ZnIn2Sb2Te (space group P3m1, No. 156) by r2SCAN+rVV10 -> magnetic moment 0.00 μ_B/atom
Sn8SeS7 (space group R3) by r2SCAN+rVV10 -> magnetic moment 0.00 μ_B/atom
TaFe2As3 (space group Pmc21, No. 26) by r2SCAN+rVV10 -> magnetic moment 0.00 μ_B/atom
Zr3TaTc4C4 (space group Pma2, No. 28) by r²SCAN -> magnetic moment 0.00 μ_B/atom
W3S7 (space group Pmmn, No. 59) by r2SCAN+rVV10 -> magnetic moment 0.00 μ_B/atom
CuTiSbS4 (space group Pnma, No. 62) by r2SCAN+rVV10 -> magnetic moment 0.00 μ_B/atom
In2Se3 (space group Cc, No. 9) by r2SCAN+rVV10 -> magnetic moment 0.00 μ_B/atom
In3B4 (space group P-3m1, No. 164) by r²SCAN -> magnetic moment 0.00 μ_B/atom
Pt2CrTiO6 (space group Cmmm) by r2SCAN+U -> magnetic moment 0.22 μ_B/atom
SnSi5 (space group P-1, No. 2) by r²SCAN -> magnetic moment 0.00 μ_B/atom
LaNbSe4 (space group I-42m, No. 121) by r2SCAN+rVV10 -> magnetic moment 0.00 μ_B/atom
In(NO3)3 (space group R-3c) by HSE -> magnetic moment 0.00 μ_B/atom